First-principles data

At the PBEsol level, substitutional cadmium on the aluminum site (CdAl) in NiAs-type aluminium arsenide (space group P63/mmc) (substituted fraction x = 1/24) shows a DOS within ~0.4 eV of E_F of 0.272 states/eV per atom.

At the HSE06 level, Rh4CoGa5 (space group P4/mmm) shows a DOS within ~0.2 eV of E_F of 0.177 states/eV per atom, a DOS spin polarization near E_F of 26.94 % and a largest on-site spin moment of 1.466 μ_B.

According to PBEsol, Au2GeSb (space group R-3m) has a bulk modulus of 100 GPa.

According to LDA, the (100) ZrRhCuSi2 surface (space group I-4m2) (7.5 Å thick) has a WF of 4.4 eV.

According to HSE06, a neutral hafnium interstitial (Hf_{i}) in Hf5Pt3 (space group P63/mcm) (32-atom cell, Hf-rich growth conditions) (remark: doubtful: it includes the strain energy of another functional's geometry) has a formation energy of 4.0 eV.

According to r2SCAN+SOC, the (100) Y4SiSe3 surface (space group I4/mmm) (11.4 Å thick) (remark: doubtful: it includes the strain energy of another functional's geometry) has a surface energy γ of 0.7 J/m².

According to HISS, substitutional manganese on the copper site (MnCu) (site 2 of 2) in Y2Cu2Te (space group P-6m2) (25% Mn doping) has a DOS within ~0.4 eV of E_F of 0.408 states/eV per atom, a DOS spin polarization near E_F of -8.53 % and a largest on-site spin moment of 4.312 μ_B.

At the HSE06 level, the (11-20) SrHgO2 surface (space group R-3m) (11.5 Å thick) shows an electron affinity χ of 1.8 eV.

According to PBE0@PBE, a sheet of ordered GaTe0.5Se0.5 (space group P3m1) (3L) (remark: doubtful) has an electron affinity χ of 3.3 eV.

At the PBEsol+DMFT level, a neutral N vacancy (next to 5 Ti and 1 Zr) in HfZr3Ti4N4 (space group Pm) (24-atom cell) shows a maximum dynamically screened moment of a d shell in the paramagnetic state of 0.119 μ_B and a maximum instantaneous local moment of a d shell of 1.564 μ_B.

At the LDA level, Pb substituting for Cu (site 1 of 2) in Cu3AsS4 (space group I-42m) (1 in 15) shows a DOS within ~0.4 eV of E_F of 0.274 states/eV per atom.

At the HSE06 level, the (100) MgCd2SSe2 surface (space group Immm) (7.8 Å thick) shows an electron affinity χ of 4.4 eV.